Calculated properties

vdW-DF2 gives Ru(EtCp)2 adsorbed on bare Rh(111) (coverage 1.01 per nm², intact) (remark: partly dissociated, with a bond stretched by over 18%) a closest bonding distance of adsorbate Ru to surface Rh of 2.62 Å.